Computed values

r2SCAN+rVV10 predicts that tetragonal Rb2ThI5Cl (I4mm) has a hole effective mass in the ab plane of 1.3 m₀ and a mh* (∥ c) of 0.79 m₀. DFT (r2SCAN) gives V2GeN (P63/mmc) an imaginary part of the interband dielectric function at 0.5 eV of 64, an imaginary part of the interband dielectric function at 0.75 eV of 61, an imaginary part of the interband dielectric function at 1 eV of 47, an imaginary part of the interband dielectric function at 1.25 eV of 39, an imaginary part of the interband dielectric function at 1.5 eV of 34 and an imaginary part of the interband dielectric function at 2 eV of 16. r2SCAN+rVV10 gives Rb2CaUSe4 (P2/m) a Vzz at the Ca nucleus of 0.76 ×10²¹ V/m², an asymmetry parameter of the electric field gradient at Ca of 0.34, a Ca quadrupolar coupling constant CQ (absolute value) of 0.750 MHz and a maximum calcium nuclear quadrupole resonance (NQR) frequency of 0.159 MHz. r2SCAN+rVV10 predicts that Cs4PtAs2 (R-3m) has a dNN(Pt–As) of 2.35 Å, a dNN(Cs–As) of 3.64 Å and a dNN(Cs–Pt) of 3.65 Å. DFT (r2SCAN) predicts that hexagonal Hf4CuSnC2 (P-6m2) has a Hf 5d orbital occupancy per atom of 3.0, a Hf 5d-band center vs. EF (occupied states) of -2.98 eV, a Cu 3d orbital occupancy per atom of 9.7, a Cu 3d-band center vs. EF (occupied states) of -3.27 eV, a Sn 5s orbital occupancy per atom of 1.4 and a Sn 5s-band center vs. EF (occupied states) of -7.82 eV. DFT (r2SCAN) predicts that the 121Sb Mössbauer spectrum of Ba2RhPt3Sb4 (P-4m2) has a ⟨δ⟩ relative to InSb of 0.55 mm/s. r2SCAN+rVV10 gives monoclinic C14H15NO3S (P21) a mean Bader basin volume V_Bader of C of 10.5 Å3, a mean Bader basin volume V_Bader of H of 6.3 Å3, a mean Bader basin volume V_Bader of O of 17.5 Å3, a mean Bader basin volume V_Bader of N of 13.5 Å3 and a mean Bader basin volume V_Bader of S of 5.8 Å3. hybrid DFT (HSE06) predicts that monoclinic KHg3F7 (C2/m) has a computed min. direct gap of 3.15 eV, a computed Eg^SOC of 2.80 eV and a computed smallest direct gap including spin–orbit coupling (SOC) of 3.04 eV. r2SCAN+U predicts that CaEu2Cu2O6 (C2/c) has a Eu 5d orbital occupancy per atom of 1.2, a Eu 5d-band center vs. EF (occupied states) of -3.40 eV, a Eu 4f orbital occupancy per atom of 6.3, a Eu 4f-band center vs. EF (occupied states) of -1.20 eV, a Cu 3d orbital occupancy per atom of 9.2 and a Cu 3d-band center vs. EF (occupied states) of -3.99 eV. DFT (r2SCAN) predicts that tetragonal Zr8Pd3Ag (P4/mmm) has an imaginary part of the interband dielectric function at 0.5 eV of 38, an imaginary part of the interband dielectric function at 0.75 eV of 47, an imaginary part of the interband dielectric function at 1 eV of 42, an imaginary part of the interband dielectric function at 1.25 eV of 29, an imaginary part of the interband dielectric function at 1.5 eV of 32 and an imaginary part of the interband dielectric function at 2 eV of 27. DFT (r2SCAN) gives monoclinic Y2Ni2Al3 (C2/m) an elastic stiffness constant C46 of -5.8 GPa. DFT (r2SCAN) predicts that orthorhombic Ca7SnGe2N2 (Cmmm) has a R(450 nm) of 38 %, a R(550 nm) of 36 %, a R(633 nm) of 40 % and a R(650 nm) of 40 %.